Simulation summary

Formula  Case  Functional  Remark  Result
a 3-layer stack of WS2 in AbA BcB CbC stacking  sites lettered from the bottom, anions in capitals  r2SCAN+rVV10  -  lattice constant (fixed at the lone layer's) 3.173 Å
few-layer MoS₂ (5 layers, stacking order AbA-BcB-AbA-CaC-AcA)  stacking order: bottom → top, anions: uppercase  r2SCAN+rVV10  -  lattice constant (fixed at the lone layer's) 3.171 Å
an 8-layer stack of WSe2 in AbA BcB CaC AbA BcB CaC AbA BcB stacking  sites lettered from the bottom, anions in capitals  rev-vdW-DF2  not checked against measurements  lattice constant (fixed at the lone layer's) 3.299 Å; interlayer binding energy (per interface) 22.52 meV/Å²; electrostatic potential step (vacuum above minus below) -374.2 mV; out-of-plane 2D polarization (positive upward) -3.313 pC/m
3-layer stack of BN in Ab Bc Ab stacking  stacking order: bottom → top, anions: uppercase  optB86b-vdW  not checked against measurements  lattice constant (fixed at the lone layer's) 2.510 Å; interlayer binding energy (per interface) 24.96 meV/Å²; electrostatic potential step (vacuum above minus below) 0.0 mV; out-of-plane 2D polarization (positive upward) 0.000 pC/m